Crystal	Space group	System	Functional	Result
Y2IrNi	Fm-3m, cubic	-	DFT-PBEsol	mass density 9.358 g/cm³; mean nearest-neighbour distance 2.913 angstrom; lattice parameter a 6.726 angstrom; mean distance between the yttrium site and the 8 closest atoms 2.913 angstrom
ZrTaGe2	Pmmm, orthorhombic	lattice parameters set to ZrTaSi2 values	DFT-PBE	Debye temperature (elastic) 341.3 K
RuNiAl2	Fm-3m	-	DFT-PBEsol	Debye temperature (elastic) 517.3 K
WSSe	Pm, monoclinic	-1.2% (001) biaxial strain	PET-MAD-S 1.6+D3(BJ) (machine-learned potential)	energy relative to the unstrained structure 4.838 meV/atom; average of the two in-plane principal stresses (tension taken as positive) -3.369 GPa